When the band of the O-C stretch of CH3 bonded to O (mixed with the Si-O stretch of O bonded to Hf and Si; the 3rd highest in wavenumber of 3 such; 2 modes per cell) at the reacting site before the step O-H* + O-Hf(OMe)3* → (O)2Hf(OMe)2* + MeOH (earlier: Hf(OMe)4 monomer binds at O-H and loses OMe as MeOH) on a-SiO2 surface at a coverage of 4.1 OH/nm² (1.5 nm² cell) is calculated with rev-vdW-DF2 (remark: not checked against measurements; one small patch, and a learned potential made the glass), the infrared intensity (per cell, field normal to the surface) is 350 km/mol.
When the band of the wag of AsH2 bonded to Si (one mode per cell) at the reacting site after the step AsH3(g) → AsH2* + H* (at the two atoms of one dimer (bare Si and bare Sn)) on clean Si(001)-2×1 (2.4 nm² cell) is calculated with PBEsol (remark: not checked against measurements; the product may have lower forms; rough, from few k-points), the infrared intensity (per cell, summed over both in-plane directions) is 61 km/mol.